DFT results

Q: What does r2SCAN+rVV10 give for WMoSe2S2 [P3m1]?
A: The elastic constant (C11) is 219 GPa, the elastic constant (C12) is 51.1 GPa, the elastic constant (C13) is 10.7 GPa, the elastic constant (C33) is 49.2 GPa, the elastic constant (C44) is 16.0 GPa and the elastic constant (C14) is 0.0 GPa.

Q: What does r²SCAN give for YRhIr2Ga4 [R-3m]?
A: The elastic constant (C11) is 276 GPa, the elastic constant (C12) is 128 GPa, the elastic constant (C13) is 88.1 GPa, the elastic constant (C33) is 166 GPa, the elastic constant (C44) is 68.5 GPa and the elastic constant (C14) is -32.9 GPa.

Task: estimate the r2SCAN+U result for Ca2Fe2O5 [Pbam].
Answer: elastic constant (C44) 92.5 GPa, elastic constant (C55) 82.6 GPa and elastic constant (C66) 68.3 GPa

Q: What does r²SCAN give for MgAgZn4 [F-43m]?
A: The elastic constant (C11) is 134 GPa, the elastic constant (C12) is 65.6 GPa and the elastic constant (C44) is 55.5 GPa.

Task: estimate the r2SCAN+rVV10 result for CoTeS [P3m1].
Answer: elastic constant (C11) 141 GPa, elastic constant (C12) 57.6 GPa, elastic constant (C13) 41.2 GPa, elastic constant (C33) 46.9 GPa, elastic constant (C44) 15.9 GPa and elastic constant (C14) -10.1 GPa

Task: estimate the r²SCAN result for MnNiSb4 [P2/m].
Answer: elastic constant (C44) 34.1 GPa, elastic constant (C55) 61.6 GPa, elastic constant (C66) 48.8 GPa, elastic constant (C15) -5.8 GPa, elastic constant (C25) 0.2 GPa and elastic constant (C35) 4.6 GPa

Task: estimate the r2SCAN+rVV10 result for TiNbSe [P4/nmm].
Answer: elastic constant (C11) 222 GPa, elastic constant (C12) 75.8 GPa, elastic constant (C13) 29.6 GPa, elastic constant (C33) 62.3 GPa, elastic constant (C44) 27.0 GPa and elastic constant (C66) 87.7 GPa

Task: estimate the r²SCAN result for Ti3Cu4Si2 [P-62m].
Answer: elastic constant (C11) 261 GPa, elastic constant (C12) 95.5 GPa, elastic constant (C13) 124 GPa, elastic constant (C33) 237 GPa and elastic constant (C44) 115 GPa

Task: estimate the r²SCAN result for fersmite (CaNb2O6).
Answer: elastic constant (C11) 207 GPa, elastic constant (C12) 64.7 GPa, elastic constant (C13) 111 GPa, elastic constant (C22) 119 GPa, elastic constant (C23) 64.0 GPa and elastic constant (C33) 235 GPa

Task: estimate the r²SCAN result for LiSb3O8 [P2_1/c].
Answer: elastic constant (C11) 258 GPa, elastic constant (C12) 120 GPa, elastic constant (C13) 92.6 GPa, elastic constant (C22) 206 GPa, elastic constant (C23) 95.4 GPa and elastic constant (C33) 305 GPa

Task: estimate the r²SCAN result for Sr2CuRuO6 [I4/m].
Answer: elastic constant (C16) 4.0 GPa

Q: What does r²SCAN give for Ce2AlGe6 [C2/m]?
A: The elastic constant (C44) is 52.6 GPa, the elastic constant (C55) is 51.9 GPa, the elastic constant (C66) is 47.9 GPa, the elastic constant (C15) is 1.4 GPa, the elastic constant (C25) is 0.9 GPa and the elastic constant (C35) is -2.7 GPa.